Simulation summary

| formula | symmetry | system | measured | theory | remark | result |
|---|---|---|---|---|---|---|
| Bi2SeTe2 | - | sheet, two layers, turned 180°, Te over Bi | - | DFT (LDA) | - | calculated smallest direct gap 0.549 eV |
| Mo4S4Se3Te | Pm | - | - | GFN1-xTB (tight binding) | doubtful: it relaxed to a cell whose proportions differ from the given one's by over 8% | hole mass (harmonic mean over directions) 1.210 m_e |
| HfTiC2 | P4/mmm | - | - | DFT-PBEsol | - | density of states within about 0.4 eV of the Fermi level 0.162 states/eV per atom |
| AlInN2 | Cm | - | - | DFT-PBE | - | lattice constant a 12.23 Å; lattice constant b 3.334 Å; lattice constant c 5.827 Å; density 5.362 g/cm³; mean distance to the nearest neighbour 1.974 Å; β of the conventional cell 117.7 ° |
| CdAg | P-3m1 | 2 + 2 superlattice | CdAg (Pm-3m): band gap = 0 eV (metallic, no gap) | DFT (LDA) | - | calculated band gap 0.00 eV |
| TaWN | R3m | SL with (m, n) = (1, 1) | - | r2SCAN+rVV10 | - | formation energy -0.54 eV/atom |
| Mo6SiGe | Pm-3 | SL with (m, n) = (1, 1) | - | PET-OMat-S (machine-learned potential) | - | shear modulus (Hill average) 117.0 GPa; Young's modulus (Hill average) 301.0 GPa; highest zone-centre vibration of the computed cell 307.5 cm⁻¹; Poisson's ratio (Hill average) 0.286; longitudinal speed of sound in a polycrystal 6.451 km/s; transverse speed of sound in a polycrystal 3.533 km/s |
| AgYF4 | R-3m | - | - | SevenNet-l3i5+D3(BJ) (machine-learned potential) | - | shear modulus (Hill average) 22.38 GPa; Young's modulus (Hill average) 60.76 GPa; elastic constant C11 128.9 GPa; elastic constant C12 61.16 GPa; elastic constant C13 48.46 GPa; elastic constant C33 84.65 GPa |